First-principles data

With r²SCAN+rVV10, we obtain for Zr<sub>4</sub>CsN<sub>5</sub> (space group R3m, no. 160) a cell volume per atom of 14.0 Å³/atom.

With DFT-r2SCAN, we obtain for Zr<sub>5</sub>Si<sub>3</sub>N (space group P6<sub>3</sub>/mcm, no. 193) a cell volume per atom of 16.9 Å³/atom.